Simulation summary

| Formula | System | Theory | Remark | Result |
|---|---|---|---|---|
| thermal ALD of Mo on Mo(110) from MoH2(EtCp)2, then chd | doses: 10 Pa for 2 s then 100 Pa for 10 s, with 5 s purges, chd: 1,3-cyclohexadiene | a mean-field microkinetic model on r2SCAN+rVV10//rev-vdW-DF2 (worse than guessing on published processes) | this model missed its lab check; the precursor already loosens a ligand as it lands; the model has no sink for the precursor's carbon, so any that stays limits growth; no growth of Mo, with solid C favoured; that may be false, as this functional puts deposition too far uphill | net Mo growth per cycle at 300 °C 0.00 atoms/nm²; net Mo growth per cycle at 400 °C 0.00 atoms/nm² |
| thermally activated (plasma-free) ALD of MoSi2 on tetragonal MoSi2(112) with Si termination, exposures in the order MoO2Cl2, Si2Cl6, H2 | doses: 10 Pa for 2 s then 100 Pa for 10 s then 100 Pa for 10 s, with 5 s purges | a mean-field microkinetic model on rev-vdW-DF2 (worse than guessing on published processes) | this model missed its lab check; some by-products' volatility is assumed; saturation is unsure, as dense layers rebuild the surface; no growth of MoSi2, with solid SiO2 favoured; that may be false, as this functional puts deposition too far uphill | net Mo growth per cycle at 100 °C 0.00 atoms/nm²; net Si growth per cycle at 100 °C 0.00 atoms/nm²; net Mo growth per cycle at 200 °C 0.00 atoms/nm²; net Si growth per cycle at 200 °C 0.00 atoms/nm² |